Within r²SCAN, BiSc(PO4)2 [P-3m1] is found to have a mean Bader charge (Bi) of 2.14 e, a mean Bader charge (Sc) of 2.22 e, a mean Bader charge (P) of 3.89 e and a mean Bader charge (O) of -1.52 e.

Within r²SCAN, K3Cd16 [P4/nnc] is found to have a mean Bader charge (K) of 0.74 e and a mean Bader charge (Cd) of -0.14 e.

SrAu8Bi3 [R3m] was studied in r²SCAN, where its mean Bader charge (Sr) equals 1.46 e, its mean Bader charge (Au) equals -0.33 e and its mean Bader charge (Bi) equals 0.41 e.

Within r²SCAN, Cr3NiN [P21/m] is found to have a mean Bader charge (Cr) of 0.83 e, a mean Bader charge (Ni) of -0.87 e and a mean Bader charge (N) of -1.61 e.

Within r2SCAN+U, SrMo4O12 [Im-3m] is found to have a mean Bader charge (Sr) of 1.64 e, a mean Bader charge (Mo) of 2.84 e and a mean Bader charge (O) of -1.08 e.

Within r²SCAN, Tm4Rh7Ge6 [Im-3m] is found to have a mean Bader charge (Tm) of 1.71 e, a mean Bader charge (Rh) of -0.77 e and a mean Bader charge (Ge) of -0.24 e.

Within r²SCAN, KCuPaS4 [P21/m] is found to have a mean Bader charge (K) of 0.84 e, a mean Bader charge (Cu) of 0.51 e, a mean Bader charge (Pa) of 2.31 e and a mean Bader charge (S) of -0.92 e.

Pd7Cu4Zn [P-3m1] was studied in r²SCAN, where its mean Bader charge (Pd) equals -0.22 e, its mean Bader charge (Cu) equals 0.24 e and its mean Bader charge (Zn) equals 0.54 e.

Within r²SCAN, CaNi4As2 [P42/mnm] is found to have a mean Bader charge (Ca) of 1.36 e, a mean Bader charge (Ni) of -0.02 e and a mean Bader charge (As) of -0.63 e.

HfNbCu2Si4 [P4mm] was studied in r²SCAN, where its mean Bader charge (Hf) equals 1.49 e, its mean Bader charge (Nb) equals 1.02 e, its mean Bader charge (Cu) equals -0.24 e and its mean Bader charge (Si) equals -0.51 e.

Within r²SCAN, Sr3Rh7Cu2 [R-3m] is found to have a mean Bader charge (Sr) of 1.32 e, a mean Bader charge (Rh) of -0.57 e and a mean Bader charge (Cu) of 0.01 e.

PdAgGa4 [Fddd] was studied in r²SCAN, where its mean Bader charge (Pd) equals -0.80 e, its mean Bader charge (Ag) equals -0.52 e and its mean Bader charge (Ga) equals 0.33 e.